Simulation summary

At the HSE06 hybrid DFT level, LiTl2CuSe4 (I-4) shows a formation energy per atom of -0.52 eV atom⁻¹. According to HSE06+D3, ZnInAlTe4 (I-4) has a formation energy per atom of -0.48 eV atom⁻¹. According to HSE06 hybrid DFT, CuGa2AsTe2 (Cc) has a formation energy per atom of -0.40 eV atom⁻¹. At the r2SCAN meta-GGA level, GdGa (Cmcm) shows a formation energy per atom of -0.70 eV atom⁻¹. At the r2SCAN+rVV10 level, ordered GaTe0.5Se0.5 (R3m) shows a formation energy per atom of -0.51 eV atom⁻¹. According to r2SCANh, Sc2InS4 (Fd-3m) has a formation energy per atom of -1.74 eV atom⁻¹. At the HSE06 hybrid DFT level, Y(SeO3)F (P21/c) shows a formation energy per atom of -2.46 eV atom⁻¹. According to r2SCAN+rVV10, Bi5Ta3O15 (Pnc2) has a formation energy per atom of -2.21 eV atom⁻¹.